DFT results

formula  symmetry  case  method  result
Hf1 O8 Ti1 Zr2  C222  -  r2SCAN  E_form -3.60 eV atom⁻¹
Zn5S3Se2  R3m  (11-20) surface, 5.7 Å film  LDA  surface energy 0.59 J/m^2
Be1 F6 Pd1  R-3  (11-20) facet, film thickness 9.6 Å  PBE  E_vac − E_CBM 9.00 eV
O13 Pb4 Sb2 Ti2  Imm2  V_Sb[0] center, cell size N_atoms = 42  PBE  average outward relaxation of the first-neighbor shell around the defect 0.440 Å; largest atomic shift in the host crystal 0.729 Å